{"compound": "tetragonal (P42/nmc) ZrO2 with Al on 6.25% of the cation sites and compensating vacancies on 1.56% of the O sites", "system": "clamped to the polar phase's (111) plane at +1% biaxial strain, in its own lowest orientation, one quasi-random Zr30Al2O63 cell", "method": "GGA-PBEsol", "remark": "the same calculation in r2SCAN+rVV10 missed its lab check", "energy relative to the polar orthorhombic Pca2_1 film [meV per formula unit]": 6.4}
{"compound": "polar orthorhombic (Pca21) ZrO2 with Mg on 3.12% of the cation sites and compensating vacancies on 1.56% of the O sites", "system": "clamped to the polar phase's (001) plane at +3% biaxial strain, in its own lowest orientation, one quasi-random Zr31MgO63 cell", "method": "HSE06 on r2SCAN+rVV10 geometries", "remark": "not checked against measurements", "energy relative to the polar orthorhombic Pca2_1 film [meV per formula unit]": -23.2}
{"compound": "O-deficient, La-doped monoclinic Hf0.5Zr0.5O2 (P21/c), 6.25% of cation sites holding La and 1.56% of O sites empty for charge neutrality", "system": "lattice-matched to the polar phase's (001) plane under +3% biaxial strain, own minimum-energy orientation, cation disorder from a single Hf15Zr15La2O63 SQS", "method": "r2SCAN+rVV10", "remark": "not checked against measurements", "energy relative to the polar orthorhombic Pca2_1 film [meV per formula unit]": -67.9}
{"compound": "polar orthorhombic (Pca21) Hf0.5Zr0.5O2 with Ga on 6.25% of the cation sites and compensating vacancies on 1.56% of the O sites", "system": "clamped to the polar phase's (111) plane at +1% biaxial strain, in its own lowest orientation, one quasi-random Hf15Zr15Ga2O63 cell", "method": "DFT-LDA", "remark": "not checked against measurements", "energy relative to the polar orthorhombic Pca2_1 film [meV per formula unit]": 0.0}
{"compound": "monoclinic (P21/c) HfO2 with Sr on 3.12% of the cation sites and compensating vacancies on 1.56% of the O sites", "system": "clamped to the polar phase's (111) plane at -2% biaxial strain, in its own lowest orientation, one quasi-random Hf31SrO63 cell", "method": "GGA-PBEsol", "remark": "not checked against measurements; the monoclinic phase is strongly distorted", "energy relative to the polar orthorhombic Pca2_1 film [meV per formula unit]": 12.3}
{"compound": "antipolar orthorhombic (Pbca) HfO2 with Ce on 6.25% of the cation sites", "system": "clamped to the polar phase's (111) plane at -1% biaxial strain, in its own lowest orientation, one quasi-random Hf30Ce2O64 cell", "method": "DFT-LDA", "remark": "not checked against measurements", "energy relative to the polar orthorhombic Pca2_1 film [meV per formula unit]": -14.0}
{"compound": "monoclinic (P21/c) ZrO2 with Sc on 6.25% of the cation sites and compensating vacancies on 1.56% of the O sites", "system": "clamped to the polar phase's (001) plane at +2% biaxial strain, in its own lowest orientation, one quasi-random Zr30Sc2O63 cell", "method": "HSE06 on r2SCAN+rVV10 geometries", "remark": "not checked against measurements", "energy relative to the polar orthorhombic Pca2_1 film [meV per formula unit]": -99.0}
{"compound": "antipolar orthorhombic (Pbca) ZrO2 doped with 3.12 cat.% Sr, charge-compensated by oxygen vacancies on 1.56% of the O sites", "system": "lattice-matched to the polar phase's (001) plane under +1% biaxial strain, own minimum-energy orientation, cation disorder from a single Zr31SrO63 SQS", "method": "r2SCAN+rVV10", "remark": "not checked against measurements", "energy relative to the polar orthorhombic Pca2_1 film [meV per formula unit]": -17.5}
{"compound": "monoclinic HfO2 (P21/c) alloyed with Ti at 6.25% of the metal sites", "system": "lattice-matched to the polar phase's (111) plane under +2% biaxial strain, own minimum-energy orientation, cation disorder from a single Hf30Ti2O64 SQS", "method": "HSE06 on r2SCAN+rVV10 geometries", "remark": "not checked against measurements", "energy relative to the polar orthorhombic Pca2_1 film [meV per formula unit]": -0.3}
{"compound": "Si-doped antipolar orthorhombic Pbca ZrO2 with 6.25% of the cation sites occupied by Si", "system": "lattice-matched to the polar phase's (001) plane under -3% biaxial strain, own minimum-energy orientation, cation disorder from a single Zr30Si2O64 SQS", "method": "HSE06 on r2SCAN+rVV10 geometries", "remark": "not checked against measurements", "energy relative to the polar orthorhombic Pca2_1 film [meV per formula unit]": -10.4}
{"compound": "monoclinic Hf0.5Zr0.5O2 (P21/c) alloyed with Si at 6.25% of the metal sites", "system": "lattice-matched to the polar phase's (111) plane under -2% biaxial strain, own minimum-energy orientation, cation disorder from a single Hf15Zr15Si2O64 SQS", "method": "r2SCAN+rVV10", "remark": "not checked against measurements; the monoclinic phase is strongly distorted", "energy relative to the polar orthorhombic Pca2_1 film [meV per formula unit]": -25.0}
{"compound": "antipolar orthorhombic (Pbca) HfO2 doped with 3.12 cat.% Ba, charge-compensated by oxygen vacancies on 1.56% of the O sites", "system": "lattice-matched to the polar phase's (111) plane under +1% biaxial strain, own minimum-energy orientation, cation disorder from a single Hf31BaO63 SQS", "method": "HSE06 on r2SCAN+rVV10 geometries", "remark": "not checked against measurements", "energy relative to the polar orthorhombic Pca2_1 film [meV per formula unit]": -11.6}
{"compound": "calcium-doped tetragonal HfO2 (space group P42/nmc) with Ca on 3.12% of its cation sites and compensating vacancies on 1.56% of its O sites", "system": "lattice-matched to the polar phase's (111) plane under -3% biaxial strain, own minimum-energy orientation, cation disorder from a single Hf31CaO63 SQS", "method": "r²SCAN", "remark": "the same calculation in r2SCAN+rVV10 missed its lab check; the tetragonal cell is distorted, and is tetragonal only on average", "energy relative to the polar orthorhombic Pca2_1 film [meV per formula unit]": -29.3}
{"compound": "ZrO2:Ba (Pca2₁, 3.12% cation-site substitution, 1.56% of O sites vacant for charge balance)", "system": "lattice-matched to the polar phase's (001) plane under 0% biaxial strain, own minimum-energy orientation, cation disorder from a single Zr31BaO63 SQS", "method": "DFT-LDA", "remark": "not checked against measurements", "energy relative to the polar orthorhombic Pca2_1 film [meV per formula unit]": 0.0}
{"compound": "Pca2₁ Hf0.5Zr0.5O2 with 6.25% Ge on the cation sites", "system": "lattice-matched to the polar phase's (111) plane under -1% biaxial strain, own minimum-energy orientation, cation disorder from a single Hf15Zr15Ge2O64 SQS", "method": "HSE06 on r2SCAN+rVV10 geometries", "remark": "not checked against measurements", "energy relative to the polar orthorhombic Pca2_1 film [meV per formula unit]": 0.0}
{"compound": "antipolar orthorhombic (Pbca) Hf0.5Zr0.5O2 doped with 6.25 cat.% Gd, charge-compensated by oxygen vacancies on 1.56% of the O sites", "system": "lattice-matched to the polar phase's (001) plane under +3% biaxial strain, own minimum-energy orientation, cation disorder from a single Hf15Zr15Gd2O63 SQS", "method": "GGA-PBEsol", "remark": "not checked against measurements", "energy relative to the polar orthorhombic Pca2_1 film [meV per formula unit]": -23.3}
{"compound": "monoclinic (P21/c) ZrO2 with Y on 6.25% of the cation sites and Nb on 6.25% of the cation sites", "system": "clamped to the polar phase's (001) plane at -2% biaxial strain, in its own lowest orientation, one quasi-random Zr28Y2Nb2O64 cell", "method": "DFT-LDA", "remark": "not checked against measurements", "energy relative to the polar orthorhombic Pca2_1 film [meV per formula unit]": -22.0}
{"compound": "Ti-doped antipolar orthorhombic Pbca ZrO2 with 6.25% of the cation sites occupied by Ti", "system": "lattice-matched to the polar phase's (111) plane under -1% biaxial strain, own minimum-energy orientation, cation disorder from a single Zr30Ti2O64 SQS", "method": "r²SCAN", "remark": "not checked against measurements", "energy relative to the polar orthorhombic Pca2_1 film [meV per formula unit]": -10.5}
{"compound": "Pca2₁ Hf0.5Zr0.5O2 with 6.25% Ce on the cation sites", "system": "lattice-matched to the polar phase's (001) plane under +2% biaxial strain, own minimum-energy orientation, cation disorder from a single Hf15Zr15Ce2O64 SQS", "method": "r2SCAN+rVV10", "remark": "not checked against measurements", "energy relative to the polar orthorhombic Pca2_1 film [meV per formula unit]": -12.0}
{"compound": "HfO2 (Pca2₁)", "system": "in-plane lattice fixed to the polar phase's (001) plane at 0% biaxial strain, most stable orientation of this phase", "method": "HSE06 on r2SCAN+rVV10 geometries", "remark": "not checked against measurements", "energy relative to the polar orthorhombic Pca2_1 film [meV per formula unit]": 0.0}
{"compound": "O-deficient, Mg-doped monoclinic Hf0.5Zr0.5O2 (P21/c), 3.12% of cation sites holding Mg and 1.56% of O sites empty for charge neutrality", "system": "lattice-matched to the polar phase's (111) plane under +1% biaxial strain, own minimum-energy orientation, cation disorder from a single Zr16Hf15MgO63 SQS", "method": "r²SCAN", "remark": "not checked against measurements", "energy relative to the polar orthorhombic Pca2_1 film [meV per formula unit]": 22.5}
{"compound": "m-phase ZrO2 with P21/c symmetry", "system": "in-plane lattice fixed to the polar phase's (001) plane at +2% biaxial strain, most stable orientation of this phase", "method": "DFT-LDA", "remark": "not checked against measurements", "energy relative to the polar orthorhombic Pca2_1 film [meV per formula unit]": -71.6}
{"compound": "Si-doped t-HfO2 (P42/nmc, 6.25% Si on cation sites)", "system": "lattice-matched to the polar phase's (001) plane under -2% biaxial strain, own minimum-energy orientation, cation disorder from a single Hf30Si2O64 SQS", "method": "DFT-LDA", "remark": "the same calculation in r2SCAN+rVV10 missed its lab check; the tetragonal cell is distorted, and is tetragonal only on average", "energy relative to the polar orthorhombic Pca2_1 film [meV per formula unit]": -28.2}
{"compound": "O-deficient, Al-doped monoclinic HfO2 (P21/c), 6.25% of cation sites holding Al and 1.56% of O sites empty for charge neutrality", "system": "lattice-matched to the polar phase's (001) plane under +2% biaxial strain, own minimum-energy orientation, cation disorder from a single Hf30Al2O63 SQS", "method": "HSE06 on r2SCAN+rVV10 geometries", "remark": "not checked against measurements", "energy relative to the polar orthorhombic Pca2_1 film [meV per formula unit]": -88.4}